Simulation summary

Crystal, Symmetry, Functional, Elastic constant C13 [GPa], Elastic constant C33 [GPa], Elastic constant C44 [GPa], Hill-averaged Poisson ratio, Longitudinal sound speed in the polycrystalline material [km s⁻¹], Transverse sound velocity vt of the polycrystalline aggregate [km s⁻¹]
NaRhSe2, #166, HISS, 34.62, 75.27, 24.42, 0.272, 4.303, 2.409